First-principles data

Calculations on the (110) Co2SnZr2 surface [Cmmm] (14.9 Å film) with r2SCAN yield a near-Fermi-level density of states (DOS, window half-width ≈ 0.2 eV) of 0.860 states/eV per atom. Calculations on the (101) surface of V5Si3 [I4/mcm] (6.3 Å film) with PBEsol yield a near-Fermi-level density of states (DOS, window half-width ≈ 0.2 eV) of 0.928 states/eV per atom. Calculations on the (110) Ga5Mg surface [C2/m] (7.3 Å film) with r2SCAN yield a near-Fermi-level density of states (DOS, window half-width ≈ 0.2 eV) of 0.259 states/eV per atom. Calculations on the (110) PdTa surface [P4/mmm] (11.8 Å film) with LDA yield a near-Fermi-level density of states (DOS, window half-width ≈ 0.2 eV) of 0.905 states/eV per atom. With r2SCAN+D3(BJ), we obtain for a 2D sheet of Se8Sn2TaZr [P2/m] (2 layers) (remark: doubtful: the cells may differ in a second way, such as a distortion that only some of them made, so their differences needn't come from the stated change) a near-Fermi-level density of states (DOS, window half-width ≈ 0.2 eV) of 0.150 states/eV per atom. Calculations on AlPd5Zn2 [I4/mmm] with HSE06 yield a near-Fermi-level density of states (DOS, window half-width ≈ 0.2 eV) of 0.217 states/eV per atom. With mTASK, we obtain for the (001) AlFeGe surface [P4/nmm] (10.9 Å film) a near-Fermi-level density of states (DOS, window half-width ≈ 0.2 eV) of 0.517 states/eV per atom. Calculations on the (100) AgAl2SiSr surface [Imm2] (4.2 Å film) with r2SCAN yield a near-Fermi-level density of states (DOS, window half-width ≈ 0.2 eV) of 0.420 states/eV per atom. With r2SCAN, we obtain for Cu3Pt [I4/mmm] a near-Fermi-level density of states (DOS, window half-width ≈ 0.2 eV) of 0.266 states/eV per atom. With PBEsol, we obtain for the (110) NiPtScSn surface [F-43m] (4.5 Å film) a near-Fermi-level density of states (DOS, window half-width ≈ 0.2 eV) of 0.750 states/eV per atom. With vdW-DF-cx, we obtain for the (010) surface of FeCo6Ga3 [P21/m] (6.0 Å film) a near-Fermi-level density of states (DOS, window half-width ≈ 0.2 eV) of 1.100 states/eV per atom, a near-EF spin polarization of -54.39 % and a maximum atom-resolved spin moment of 2.813 μB. With PBEsol+D3(BJ), we obtain for the (110) AuInSn surface [F-43m] (11.7 Å film) a near-Fermi-level density of states (DOS, window half-width ≈ 0.2 eV) of 0.449 states/eV per atom.